DFT results

Compound; Case; Theory; Remark; C 1s core-level binding energy (CLBE, from the surface's pre-adsorption vacuum level, aligned to one measured peak) [eV]
α-cristobalite SiO2 (101) with silanol number αOH = 4.9 nm⁻² (single silanols); "C atom (in C2H4O; bonded to H, O and C, and to O of the surface) of reacted MeCHO (turned into C2H5O2 (with OH from the slab, on Si)), adsorption density 0.61 nm⁻²"; HSE06 ΔSCF on r2SCAN+rVV10 geometries; "its lab check passed, but had no case like this; other products may be lower"; 293.99